Computed values

When Ba2SbI in P4/mmm, no. 123 (+2.4% biaxial strain in the (001) plane, other dimensions held) is calculated with DFT-PBE, the mean distance to the nearest neighbour is 3.508 Å, the shortest distance from Ba to its first shell of neighbours is 3.508 Å and the longest distance from Ba to its first shell of neighbours is 3.674 Å.
We ran PET-OMat-S (machine-learned potential) on CoCu2Al in Immm, no. 71 and found that its volume is 11.9 Å³ per atom.